{"compound": "alpha-quartz O2Si", "system": "complex formed by a Ga atom occupying a Si lattice site and a S atom occupying an O lattice site, charge +1, atom: S with 1 O at 1.65 Å, 1 Si at 2.25 Å and 1 Ga at 2.34 Å, part of the defect", "method": "PBEsol ΔSCF on r2SCAN geometries", "remark": "such values missed their lab check, which had only other elements", "S 2p core-level binding energy shift relative to substitutional S on the O site in charge state 0 [eV]": 3.68}